Calculated properties

In4AsPBi2 (space group I-4), +0.75% biaxial strain in the (001) plane / r2SCAN / volume per atom: 32.5 Å³ per atom
Al$_5$InAs$_3$Sb$_3$ (space group #156) / HSE06 / theoretical smallest valence-to-conduction band gap at the same k-point: 1.064 eV
HfWS2Te2 (space group P3m1) / r²SCAN+rVV10 / mass density: 7.814 g cm⁻³ / average distance from each atom to its closest neighbor: 2.584 angstrom / a-axis lattice constant: 3.582 angstrom / c: 13.04 angstrom / mean distance between the tungsten site and the 6 closest atoms: 2.603 angstrom
Cd$_3$BeSe$_2$Te$_2$ (space group #25) / HSE12s / theoretical smallest valence-to-conduction band gap at the same k-point: 1.564 eV